{"compound": "W3Mg2O8", "space_group": "P6_3mc, hexagonal", "method": "r2SCAN+U", "four-phonon scattering fraction for heat-carrying modes at room temperature from the Boltzmann transport equation with r2SCAN+U [%]": 1.6}
{"compound": "Pb3CuHf5", "space_group": "P6_3/mcm, hexagonal", "method": "r2SCAN", "formation enthalpy [eV/atom]": -0.18}
{"compound": "Be2MgSe3", "space_group": "Cmc2_1, orthorhombic", "method": "r2SCAN, from the elastic constants", "vL (polycrystal) [km/s]": 5.44, "vt (polycrystal) [km/s]": 3.03, "Debye temperature (TD) derived from the elastic tensor [K]": 370}
{"compound": "Al4NiEr", "space_group": "Cmcm, orthorhombic", "system": "(150) surface plane, nonmagnetic calculation", "method": "r2SCAN", "specific surface energy [J/m^2]": 1.55}